Computed values

[rev-vdW-DF2] Mo-doped Cu(111) (one substitutional Mo in the topmost layer) (remark: this method missed its lab check on pure metals; magnetic, but relaxed without spin): E_sub (Mo replacing Cu, solid Mo and Cu as references) = 2.29 eV, E_seg (vs. equivalent site 4.1 Å deep, negative when this site is preferred) = 0.44 eV
[r2SCAN+rVV10 on rescaled rev-vdW-DF2 geometries] Ga in place of one Sc atom 4.9 Å below the Al/Sc-terminated Al3Sc(111) surface (remark: the same calculation in rev-vdW-DF2 missed its lab check on pure metals): substitutional impurity formation energy (μ_Ga set by gaseous GaH3 minus 3/2 H2, μ_Sc by bulk solid Sc) = 1.52 eV
[rev-vdW-DF2] I in place of one Si atom 0.6 Å below the Co/Si-terminated CoSi(100) surface, I relaxes off the site (remark: this method missed its lab check on pure metals; the clean slab may be magnetic): I_Si defect formation energy with chemical potentials fixed by gas-phase HI minus ½ H2 for I and the elemental solid for Si = 0.43 eV
[BEEF-vdW on rescaled rev-vdW-DF2 geometries] Hf_Rh in RhSi(011) (structure type MnP, Si termination, depth 0.8 Å), unit cell with b < a < c (remark: the same calculation in rev-vdW-DF2 missed its lab check on pure metals; metastable, as a structure with a displaced host atom lies lower): E_sub (Hf replacing Rh, solid Hf and Rh as references) = 1.49 eV, E_seg (vs. equivalent site 3.3 Å deep, negative when this site is preferred) = 0.36 eV
[r2SCAN+rVV10 on rescaled rev-vdW-DF2 geometries] Ti in place of one Al atom in the top plane of the Al/Ru-terminated RuAl(110) surface (remark: the same calculation in rev-vdW-DF2 missed its lab check on pure metals; the slab may have a lower magnetic state): E_sub (Ti replacing Al, solid Ti and Al as references) = -0.32 eV, E_seg (vs. equivalent site 4.2 Å deep, negative when this site is preferred) = 0.35 eV
[RPBE on rescaled rev-vdW-DF2 geometries] Ge-doped Ir(111) (one substitutional Ge in the topmost layer) (remark: the same calculation in rev-vdW-DF2 missed its lab check on pure metals): E_sub (Ge replacing Ir, solid Ge and Ir as references) = -0.74 eV, E_seg (vs. equivalent site 4.4 Å deep, negative when this site is preferred) = -1.33 eV
[r2SCAN+rVV10 on rescaled rev-vdW-DF2 geometries] In_Rh in RhAl(110) (Al/Rh-terminated, site depth 0.2 Å), indium relaxes away from the ideal site (remark: the same calculation in rev-vdW-DF2 missed its lab check on pure metals): substitutional impurity formation energy (μ_In set by gaseous InH3 minus 3/2 H2, μ_Rh by bulk solid Rh) = -1.08 eV, E_seg (vs. equivalent site 4.3 Å deep, negative when this site is preferred) = -3.13 eV
[r2SCAN+rVV10 on rescaled rev-vdW-DF2 geometries] B_Ti defect 1.8 Å beneath the Si-terminated (111) surface of C54-TiSi2, axis convention a < b < c, B relaxes away from the substitutional site (remark: the same calculation in rev-vdW-DF2 missed its lab check on pure metals; the clean surface is partly reconstructed; a host atom moved far off its site; metastable, as the impurity lies lower away from the site): substitutional impurity formation energy (μ_B set by gaseous BH3 minus 3/2 H2, μ_Ti by bulk solid Ti) = 3.32 eV
[RPBE on rescaled rev-vdW-DF2 geometries] Mo in place of one Si atom in the top plane of the Ru/Si-terminated CsCl-type RuSi(110) surface (remark: the same calculation in rev-vdW-DF2 missed its lab check on pure metals): E_sub (Mo replacing Si, solid Mo and Si as references) = 1.80 eV, E_seg (vs. equivalent site 4.2 Å deep, negative when this site is preferred) = -0.34 eV
[r2SCAN+rVV10 on rescaled rev-vdW-DF2 geometries] As_Ru in Ru(10-10) (site depth 4.6 Å) (remark: the same calculation in rev-vdW-DF2 missed its lab check on pure metals): substitutional impurity formation energy (μ_As set by gaseous AsH3 minus 3/2 H2, μ_Ru by bulk solid Ru) = 0.24 eV
[BEEF-vdW on rescaled rev-vdW-DF2 geometries] Al in place of one Rh atom 2.2 Å below the Rh(111) surface (remark: the same calculation in rev-vdW-DF2 missed its lab check on pure metals): E_sub (Al replacing Rh, solid Al and Rh as references) = -2.12 eV, E_seg (vs. equivalent site 4.3 Å deep, negative when this site is preferred) = -0.40 eV
[BEEF-vdW on rescaled rev-vdW-DF2 geometries] single F-for-Zr substitution 4.3 Å under the terminating Si plane of ZrSi2(021), axes c < a < b, F relaxes off the site (remark: the same calculation in rev-vdW-DF2 missed its lab check on pure metals): F_Zr defect formation energy with chemical potentials fixed by gas-phase HF minus ½ H2 for F and the elemental solid for Zr = 4.94 eV, E_seg (vs. equivalent site 4.6 Å deep, negative when this site is preferred) = 0.25 eV